crystal, space group, case, theory, remark, result
N dangling bond (backed by three Ga) with added H near the interface of Al2O3 on GaN(0001), -, "1.3 Å deep in GaN, interface 2, N-face (000-1) GaN/Al₂O₃", HISS, one site in one model; a lower structure may be missing; not checked against measurements, "reaction energy ΔE of passivation by atom exchange with H₂ molecules, for a Fermi level in the middle of the GaN band gap (ΔE < 0 if exothermic) -2.34 eV"
Si–Ge bond cleavage in Si(GeH₃)(OH)₂-GeH₃ (a cluster model of SiGe) by HF together with H₃O⁺ in aqueous solution, -, "associative mechanism, 3 additional explicit waters, preformed etchant complex at 1 mol/L", r2SCAN-D4/SMD//B3LYP-D4, this method missed its lab check; ωB97M-V's barriers for Ge and SiGe are far above those from measured etch rates, maximum Gibbs energy rise from the reactants or any minimum to a later transition state at 25 °C 73.5 kJ mol⁻¹; per-bond log10 TST rate (rate in s⁻¹) for 1 M preassociated etchant at T = 25 °C -0.1
Sc3RhC4, Immm, "r2SCAN structure, axes a < b < c", r2SCAN with spin–orbit coupling, the lattice has imaginary phonons at 295 K in one or more functionals, ballistic conductance per unit area across the (001) plane 0.119 ×10¹⁵ S/m²; ballistic conductance per unit area across the (100) plane 0.489 ×10¹⁵ S/m²; ballistic conductance per unit area across the (010) plane 0.537 ×10¹⁵ S/m²; ballistic conductance per unit area across the (110) plane 0.496 ×10¹⁵ S/m²; ballistic conductance per unit area across the (101) plane 0.474 ×10¹⁵ S/m²; ballistic conductance per unit area across the (011) plane 0.512 ×10¹⁵ S/m²
organosilicate glass (SiCOH) with 25% of the bridging O atoms replaced by CH₂ (Si₃₂C₁₆O₄₈H₃₂ supercell), -, "one CO2 molecule, min.-energy site, 1 cell, d(center–nearest atom) = 2.9 Å in pristine glass, min. contact d(O···H) = 2.66 Å", r2SCAN on r2SCAN+rVV10 geometries, not checked against measurements; the glass is a bond-switching model, "ΔE_sol (free gas → dissolved state, negative if exothermic) -0.17 eV"